wurtzite ZnS with Mg on 50% of the cation sites, stress-free, one quasi-random Zn24Mg24S48 cell | r2SCAN+rVV10 | average Born effective charge of Zn perpendicular to the c axis 1.91 e | Z*_33(Zn), mean, with axis 3 along c 1.98 e | average Born effective charge of Mg perpendicular to the c axis 1.92 e | Z*_33(Mg), mean, with axis 3 along c 2.00 e | average Born effective charge of S perpendicular to the c axis -1.91 e | Z*_33(S), mean, with axis 3 along c -1.99 e
Na-substituted wurtzite Zn₀.₆₇Mg₀.₃₃O, 8.33% on cation sites, with 4.17% of O sites vacant to compensate, σ = 0, single SQS configuration, Zn₂₈Mg₁₆Na₄O₄₆ | r2SCAN+rVV10 | average Born effective charge of Zn perpendicular to the c axis 1.96 e | Z*_33(Zn), mean, with axis 3 along c 2.04 e | average Born effective charge of Mg perpendicular to the c axis 1.86 e | Z*_33(Mg), mean, with axis 3 along c 1.91 e | average Born effective charge of Na perpendicular to the c axis 1.04 e | Z*_33(Na), mean, with axis 3 along c 1.06 e
Zn-doped tetragonal (P42/nmc) Hf₀.₅Zr₀.₅O₂ with Zn on 3.12% of cation sites and compensating vacancies on 1.56% of O sites, polar-phase (111) in-plane lattice, ε_∥ = +2%, this phase in its lowest-energy epitaxial orientation, single quasirandom Zr₁₆Hf₁₅ZnO₆₃ supercell | r2SCAN+rVV10 (remark: the tetragonal cell is distorted, and is tetragonal only on average) | Z*(Zn), mean 2.32 e | Z*(Hf), mean 5.21 e | Z*(Zr), mean 5.32 e | Z*(O), mean -2.63 e